DFT results

Calculations on CaRhGa2 (space group Cmcm) with r2SCAN yield an electric field gradient Vzz at Ca of -2.79 ×10²¹ V/m², a Ca quadrupolar asymmetry parameter ηQ of 0.87, a size of the Ca NMR quadrupolar coupling CQ of 2.76 MHz, a highest nuclear quadrupole resonance frequency of calcium of 0.543 MHz, an electric field gradient Vzz at Rh of 5.15 ×10²¹ V/m² and a Rh quadrupolar asymmetry parameter ηQ of 0.29.

With r2SCAN, we obtain for K3PdHS2O6Cl2 (space group Cmc21) an electric field gradient Vzz at H of 0.56 ×10²¹ V/m², a H quadrupolar asymmetry parameter ηQ of 0.93, a size of the H NMR quadrupolar coupling CQ of 0.039 MHz, a highest nuclear quadrupole resonance frequency of hydrogen of 0.038 MHz, an electric field gradient Vzz at S of -8.83 ×10²¹ V/m² and a S quadrupolar asymmetry parameter ηQ of 0.43.

With r2SCAN, we obtain for MgZnNI (space group Pnma) an electric field gradient Vzz at I of -12.4 ×10²¹ V/m², an I quadrupolar asymmetry parameter ηQ of 0.07, a size of the I NMR quadrupolar coupling CQ of 207 MHz and a highest nuclear quadrupole resonance frequency of iodine of 62.0 MHz.

With r2SCAN, we obtain for Ca4AuBi (space group P21/m) an electric field gradient Vzz at Bi of -14.3 ×10²¹ V/m², a Bi quadrupolar asymmetry parameter ηQ of 0.46, a size of the Bi NMR quadrupolar coupling CQ of 145 MHz and a highest nuclear quadrupole resonance frequency of bismuth of 23.8 MHz.